## orthorhombic HfAgCuRb2Te4 (space group C222), P = 1 GPa
SCAN0 results
theoretical band gap Eg: 2.84 eV

## TaPtSSe3 (space group P3m1)
r²SCAN+SOC results
theoretical band gap Eg: 0.00 eV